DFT results

formula & space group & case & functional & remark & result \\
\hline
MoP & P-6m2 & free-standing (0001) nanofilm (thickness 1.75 nm), 11 atomic layers, both faces Mo-terminated, with 5.5 F atoms/nm² adsorbed in an ordered layer on the top face, 300 K, current along [11-20] & RPBE on rescaled r2SCAN geometries & not checked against measurements & conductance per unit width in the ballistic limit 12.5 G₀/nm; area-normalized ballistic conductance 0.552 ×10¹⁵ S/m²; ballistic conductance per area normalized to the bulk value 0.914; CRTA conductivity divided by the bulk value at identical τ 0.531; ballistic conductance ratio G/G_clean (same crystallographic direction) 0.926 \\
Ru & P63/mmc & free-standing (0001) nanofilm (thickness 1.71 nm), 8 atomic layers, 300 K, current along [1-100] & RPBE on rescaled r2SCAN geometries & not checked against measurements & conductance per unit width in the ballistic limit 32.8 G₀/nm; area-normalized ballistic conductance 1.47 ×10¹⁵ S/m²; ballistic conductance per area normalized to the bulk value 1.07; CRTA conductivity divided by the bulk value at identical τ 0.893 \\
RuAl & Pm-3m & free-standing (110) nanofilm (thickness 1.9 nm), 9 atomic layers, with 7.9 H atoms/nm² adsorbed in an ordered layer on the top face, 300 K, current along [1-10] & r²SCAN & not checked against measurements; a slightly lower magnetic state may exist & Sharvin conductance per unit width with E_F shifted by -0.2 eV 23.6 G₀/nm; Sharvin conductance per unit width with E_F shifted by -0.1 eV 22.5 G₀/nm; Sharvin conductance per unit width with E_F shifted by +0.1 eV 18.9 G₀/nm; Sharvin conductance per unit width with E_F shifted by +0.2 eV 16.4 G₀/nm \\
Ir & Fm-3m & free-standing (100) nanofilm (thickness 0.77 nm), 4 atomic layers, with 6.7 F atoms/nm² adsorbed in an ordered layer on the top face, 300 K, current along [001] & PBEsol on rescaled r2SCAN geometries & not checked against measurements & Sharvin conductance per unit width with E_F shifted by -0.2 eV 15.4 G₀/nm; Sharvin conductance per unit width with E_F shifted by -0.1 eV 15.4 G₀/nm; Sharvin conductance per unit width with E_F shifted by +0.1 eV 14.9 G₀/nm; Sharvin conductance per unit width with E_F shifted by +0.2 eV 13.4 G₀/nm \\
Cu & Fm-3m & free-standing 0.89 nm thick (100) film, 5 atomic layers, 300 K, current along [001] & RPBE on rescaled r2SCAN geometries & not checked against measurements & conductance per unit width in the ballistic limit 11.5 G₀/nm; area-normalized ballistic conductance 0.967 ×10¹⁵ S/m²; ballistic conductance per area normalized to the bulk value 0.920; CRTA conductivity divided by the bulk value at identical τ 0.884 \\
Al3Sc & Pm-3m & free-standing (111) nanofilm (thickness 1.89 nm), 8 atomic layers, with 3.5 N atoms/nm² adsorbed in an ordered layer on the top face, 300 K, current along [1-21] & PBEsol on rescaled r2SCAN geometries & not checked against measurements & Sharvin conductance per unit width with E_F shifted by -0.2 eV 9.72 G₀/nm; Sharvin conductance per unit width with E_F shifted by -0.1 eV 8.65 G₀/nm; Sharvin conductance per unit width with E_F shifted by +0.1 eV 7.49 G₀/nm; Sharvin conductance per unit width with E_F shifted by +0.2 eV 7.93 G₀/nm \\
CuAl2 & I4/mcm & free-standing 0.57 nm thick (110) film, 5 atomic layers, both faces Al-terminated and cut 1.35 Å above the next Al layer, with 4.9 O atoms/nm² adsorbed in an ordered layer on the top face, 300 K, current along [1-1-1] & RPBE on rescaled r2SCAN geometries & not checked against measurements & Sharvin conductance per unit width with E_F shifted by -0.2 eV 1.91 G₀/nm; Sharvin conductance per unit width with E_F shifted by -0.1 eV 2.29 G₀/nm; Sharvin conductance per unit width with E_F shifted by +0.1 eV 3.92 G₀/nm; Sharvin conductance per unit width with E_F shifted by +0.2 eV 4.62 G₀/nm \\
RhAl & Pm-3m & free-standing (110) nanofilm (thickness 0.42 nm), 2 atomic layers, 300 K, current along [001] & r²SCAN & not checked against measurements & conductance per unit width in the ballistic limit 4.76 G₀/nm; area-normalized ballistic conductance 0.876 ×10¹⁵ S/m²; ballistic conductance per area normalized to the bulk value 1.87; CRTA conductivity divided by the bulk value at identical τ 1.22 \\
NbP & I41md & free-standing (100) nanofilm (thickness 0.5 nm), 3 atomic layers, 300 K, current along [010] & r²SCAN & not checked against measurements; magnetic here, unlike the bulk, perhaps spuriously; functionals differ widely on its moments & conductance per unit width in the ballistic limit 3.07 G₀/nm; area-normalized ballistic conductance 0.473 ×10¹⁵ S/m²; ballistic conductance per area normalized to the bulk value 7.84; CRTA conductivity divided by the bulk value at identical τ 3.43; ratio of majority-spin to total ballistic conductance 71 % \\
TiSi & Pnma & free-standing 1.3 nm thick (100) film, 16 atomic layers, both faces Ti-terminated and cut 0.86 Å above the next Si layer, 300 K, current along [001] & PBEsol on rescaled r2SCAN geometries & not checked against measurements; very sensitive to the Fermi level & conductance per unit width in the ballistic limit 3.52 G₀/nm; area-normalized ballistic conductance 0.211 ×10¹⁵ S/m²; ballistic conductance per area normalized to the bulk value 0.858; CRTA conductivity divided by the bulk value at identical τ 0.484 \\
TaP & I41md & free-standing (001) nanofilm (thickness 2.28 nm), 16 atomic layers, unlike faces with the top one Ta-terminated, 300 K, current along the less conductive in-plane <100> axis & r²SCAN & not checked against measurements; magnetic here, unlike the bulk, perhaps spuriously; functionals differ widely on its moments & Sharvin conductance per unit width with E_F shifted by -0.2 eV 10.0 G₀/nm; Sharvin conductance per unit width with E_F shifted by -0.1 eV 8.64 G₀/nm; Sharvin conductance per unit width with E_F shifted by +0.1 eV 5.43 G₀/nm; Sharvin conductance per unit width with E_F shifted by +0.2 eV 4.60 G₀/nm \\
CoAl & Pm-3m & free-standing (110) nanofilm (thickness 1.2 nm), 6 atomic layers, with 8.9 O atoms/nm² adsorbed in an ordered layer on the top face, 300 K, current along [1-10] & RPBE on rescaled PBEsol geometries & not checked against measurements & Sharvin conductance per unit width with E_F shifted by -0.2 eV 5.60 G₀/nm; Sharvin conductance per unit width with E_F shifted by -0.1 eV 5.09 G₀/nm; Sharvin conductance per unit width with E_F shifted by +0.1 eV 4.57 G₀/nm; Sharvin conductance per unit width with E_F shifted by +0.2 eV 5.20 G₀/nm \\
W & Im-3m & free-standing (111) nanofilm (thickness 1.19 nm), 13 atomic layers, 300 K, current along [1-21] & r²SCAN & not checked against measurements & conductance per unit width in the ballistic limit 7.57 G₀/nm; area-normalized ballistic conductance 0.493 ×10¹⁵ S/m²; ballistic conductance per area normalized to the bulk value 0.596; CRTA conductivity divided by the bulk value at identical τ 0.254 \\
NiAl & Pm-3m & free-standing 1.42 nm thick (110) film, 7 atomic layers, 300 K, current along [001] & RPBE on rescaled r2SCAN geometries & not checked against measurements & Sharvin conductance per unit width with E_F shifted by -0.2 eV 17.0 G₀/nm; Sharvin conductance per unit width with E_F shifted by -0.1 eV 16.9 G₀/nm; Sharvin conductance per unit width with E_F shifted by +0.1 eV 16.9 G₀/nm; Sharvin conductance per unit width with E_F shifted by +0.2 eV 16.9 G₀/nm \\
Rh & Fm-3m & free-standing 0.66 nm thick (111) film, 3 atomic layers, with 8 H atoms/nm² adsorbed in an ordered layer on the top face, 300 K, current along [10-1] & RPBE on rescaled r2SCAN geometries & not checked against measurements; functionals differ widely on its moments & conductance per unit width in the ballistic limit 15.1 G₀/nm; area-normalized ballistic conductance 1.75 ×10¹⁵ S/m²; ballistic conductance per area normalized to the bulk value 0.773; CRTA conductivity divided by the bulk value at identical τ 0.469; ballistic conductance ratio G/G_clean (same crystallographic direction) 0.860 \\
Pt & Fm-3m & free-standing (111) nanofilm (thickness 4.07 nm), 18 atomic layers, 300 K, current along [1-21] & r2SCAN on rescaled PBEsol geometries & not checked against measurements & conductance per unit width in the ballistic limit 91.2 G₀/nm; area-normalized ballistic conductance 1.72 ×10¹⁵ S/m²; ballistic conductance per area normalized to the bulk value 0.837; CRTA conductivity divided by the bulk value at identical τ 0.732 \\
TiSi2 & Fddd & free-standing (001) nanofilm (thickness 0.64 nm), with a the shortest axis and c the longest, 3 atomic layers, with 5.1 O atoms/nm² adsorbed in an ordered layer on the top face, 300 K, current along [1-10] & r²SCAN & not checked against measurements & conductance per unit width in the ballistic limit 2.55 G₀/nm; area-normalized ballistic conductance 0.309 ×10¹⁵ S/m²; ballistic conductance per area normalized to the bulk value 0.497; CRTA conductivity divided by the bulk value at identical τ 0.199; ballistic conductance ratio G/G_clean (same crystallographic direction) 0.623 \\
CoSi & P213 & free-standing 0.66 nm thick (100) film, 12 atomic layers, both faces Co/Si-terminated and cut 0.87 Å above the next Co/Si layer, with 5.2 F atoms/nm² adsorbed in an ordered layer on the top face, 300 K, current along the more conductive in-plane <100> axis & RPBE on rescaled r2SCAN geometries & not checked against measurements; functionals differ widely on its moments & conductance per unit width in the ballistic limit 2.27 G₀/nm; area-normalized ballistic conductance 0.263 ×10¹⁵ S/m²; ballistic conductance per area normalized to the bulk value 3.50; CRTA conductivity divided by the bulk value at identical τ 3.83; ratio of majority-spin to total ballistic conductance 90 % \\
Ag & Fm-3m & free-standing (100) nanofilm (thickness 1.23 nm), 6 atomic layers, 300 K, current along [011] & PBEsol on rescaled r2SCAN geometries & not checked against measurements & conductance per unit width in the ballistic limit 13.6 G₀/nm; area-normalized ballistic conductance 0.865 ×10¹⁵ S/m²; ballistic conductance per area normalized to the bulk value 0.935; CRTA conductivity divided by the bulk value at identical τ 0.866 \\
Mo3Al & Pm-3n & free-standing (100) nanofilm (thickness 0.68 nm), 5 atomic layers, both faces Al/Mo-terminated, 300 K, current along the less conductive in-plane <100> axis & PBEsol + non-self-consistent spin-orbit coupling on rescaled r2SCAN geometries & not checked against measurements; functionals differ widely on its moments & conductance per unit width in the ballistic limit 5.48 G₀/nm; area-normalized ballistic conductance 0.628 ×10¹⁵ S/m²; ballistic conductance per area normalized to the bulk value 1.13; CRTA conductivity divided by the bulk value at identical τ 0.862 \\
NiSi & Pnma & free-standing (010) nanofilm (thickness 1.17 nm), 7 atomic layers, with 3.5 N atoms/nm² adsorbed in an ordered layer on the top face, 300 K, current along [001] & PBEsol on rescaled r2SCAN geometries & not checked against measurements & Sharvin conductance per unit width with E_F shifted by -0.2 eV 5.03 G₀/nm; Sharvin conductance per unit width with E_F shifted by -0.1 eV 4.70 G₀/nm; Sharvin conductance per unit width with E_F shifted by +0.1 eV 4.95 G₀/nm; Sharvin conductance per unit width with E_F shifted by +0.2 eV 4.83 G₀/nm \\
Ni2Si & Pnma & free-standing (010) nanofilm (thickness 0.18 nm), 1 atomic layer, 300 K, current along [001] & RPBE on rescaled r2SCAN geometries & not checked against measurements & conductance per unit width in the ballistic limit 2.56 G₀/nm; area-normalized ballistic conductance 1.05 ×10¹⁵ S/m²; ballistic conductance per area normalized to the bulk value 1.79; CRTA conductivity divided by the bulk value at identical τ 2.03; ratio of majority-spin to total ballistic conductance 61 % \\
NiSi2 & Fm-3m & free-standing (100) nanofilm (thickness 2.87 nm), 21 atomic layers, both faces Si-terminated, 300 K, current along [011] & r²SCAN & not checked against measurements & conductance per unit width in the ballistic limit 22.3 G₀/nm; area-normalized ballistic conductance 0.601 ×10¹⁵ S/m²; ballistic conductance per area normalized to the bulk value 1.09; CRTA conductivity divided by the bulk value at identical τ 1.05 \\
Au & Fm-3m & free-standing (111) nanofilm (thickness 0.71 nm), 3 atomic layers, 300 K, current along [1-21] & PBEsol + non-self-consistent spin-orbit coupling on rescaled r2SCAN geometries & not checked against measurements & conductance per unit width in the ballistic limit 8.40 G₀/nm; area-normalized ballistic conductance 0.920 ×10¹⁵ S/m²; ballistic conductance per area normalized to the bulk value 1.04; CRTA conductivity divided by the bulk value at identical τ 1.06 \\
RuSi & Pm-3m & free-standing (111) nanofilm (thickness 1.09 nm), 13 atomic layers, both faces Si-terminated, 300 K, current along [10-1] & PBEsol on rescaled r2SCAN geometries & not checked against measurements & Sharvin conductance per unit width with E_F shifted by -0.2 eV 8.50 G₀/nm; Sharvin conductance per unit width with E_F shifted by -0.1 eV 7.72 G₀/nm; Sharvin conductance per unit width with E_F shifted by +0.1 eV 6.48 G₀/nm; Sharvin conductance per unit width with E_F shifted by +0.2 eV 6.21 G₀/nm \\
NbAs & I41md & free-standing (001) nanofilm (thickness 1.18 nm), 8 atomic layers, unlike faces with the top one Nb-terminated, with 8.3 O atoms/nm² adsorbed in an ordered layer on the top face, 300 K, current along the more conductive in-plane <100> axis & RPBE on rescaled r2SCAN geometries & not checked against measurements & Sharvin conductance per unit width with E_F shifted by -0.2 eV 6.40 G₀/nm; Sharvin conductance per unit width with E_F shifted by -0.1 eV 5.60 G₀/nm; Sharvin conductance per unit width with E_F shifted by +0.1 eV 3.99 G₀/nm; Sharvin conductance per unit width with E_F shifted by +0.2 eV 4.25 G₀/nm \\
WC & P-6m2 & free-standing (10-10) nanofilm (thickness 1.77 nm), 14 atomic layers, unlike faces with the top one C-terminated, 300 K, current along [0001] & PBEsol + non-self-consistent spin-orbit coupling on rescaled r2SCAN geometries & not checked against measurements; functionals differ widely on its moments & conductance per unit width in the ballistic limit 11.2 G₀/nm; area-normalized ballistic conductance 0.495 ×10¹⁵ S/m²; ballistic conductance per area normalized to the bulk value 2.07; CRTA conductivity divided by the bulk value at identical τ 1.61 \\
IrAl & Pm-3m & free-standing (110) nanofilm (thickness 1.91 nm), 9 atomic layers, 300 K, current along [1-10] & r²SCAN & not checked against measurements & conductance per unit width in the ballistic limit 6.48 G₀/nm; area-normalized ballistic conductance 0.263 ×10¹⁵ S/m²; ballistic conductance per area normalized to the bulk value 0.860; CRTA conductivity divided by the bulk value at identical τ 0.794 \\
Al & Fm-3m & free-standing 0.69 nm thick (111) film, 3 atomic layers, with 7.3 H atoms/nm² adsorbed in an ordered layer on the top face, 300 K, current along [10-1] & r²SCAN & not checked against measurements; the adsorbed layer is unstable against desorbing as molecules & Sharvin conductance per unit width with E_F shifted by -0.2 eV 7.52 G₀/nm; Sharvin conductance per unit width with E_F shifted by -0.1 eV 8.49 G₀/nm; Sharvin conductance per unit width with E_F shifted by +0.1 eV 7.40 G₀/nm; Sharvin conductance per unit width with E_F shifted by +0.2 eV 7.92 G₀/nm \\
CoSi2 & Fm-3m & free-standing (111) nanofilm (thickness 1.23 nm), 12 atomic layers, both faces Si-terminated and cut 0.77 Å above the next Co layer, with 8.2 N atoms/nm² adsorbed in an ordered layer on the top face, 300 K, current along [10-1] & PBEsol on rescaled r2SCAN geometries & not checked against measurements & conductance per unit width in the ballistic limit 10.9 G₀/nm; area-normalized ballistic conductance 0.691 ×10¹⁵ S/m²; ballistic conductance per area normalized to the bulk value 0.860; CRTA conductivity divided by the bulk value at identical τ 0.554; ballistic conductance ratio G/G_clean (same crystallographic direction) 0.809 \\
Mo & Im-3m & free-standing 1.78 nm thick (110) film, 8 atomic layers, with 7.1 H atoms/nm² adsorbed in an ordered layer on the top face, 300 K, current along [001] & r²SCAN & not checked against measurements & Sharvin conductance per unit width with E_F shifted by -0.2 eV 24.7 G₀/nm; Sharvin conductance per unit width with E_F shifted by -0.1 eV 25.5 G₀/nm; Sharvin conductance per unit width with E_F shifted by +0.1 eV 25.9 G₀/nm; Sharvin conductance per unit width with E_F shifted by +0.2 eV 27.1 G₀/nm \\
NbSi2 & P6222 & free-standing (0001) nanofilm (thickness 0.88 nm), 4 atomic layers, 300 K, current along [10-10] & PBEsol + non-self-consistent spin-orbit coupling on rescaled r2SCAN geometries & not checked against measurements & conductance per unit width in the ballistic limit 6.79 G₀/nm; area-normalized ballistic conductance 0.602 ×10¹⁵ S/m²; ballistic conductance per area normalized to the bulk value 1.72; CRTA conductivity divided by the bulk value at identical τ 1.49 \\